Computed values

Q: What does B3LYP-D4/C-PCM with 12 explicit outer waters give for [Cr(H3SiO4)(OH)(H2O)4]+ in aqueous media (octahedral, quartet, ligand bound by 1 O, protonated at O ×3; ligand, in any protonation state: silicate)?
A: The mean bond length from Cr to the ligand's O is 1.939 Å, the mean bond length from Cr to hydroxide is 1.939 Å, the mean bond length from Cr to water is 2.036 Å, the number of hydrogen bonds donated to the outer waters is 9 and the number of hydrogen bonds accepted from the outer waters is 3.